{"formula": "zinc lead sulfide (ZnPb₂S₃)", "sg": "Immm, orthorhombic", "xc": "DFT-r2SCAN", "remark": "doubtful", "direction-averaged hole mass mh (harmonic mean) [m_e]": 0.296}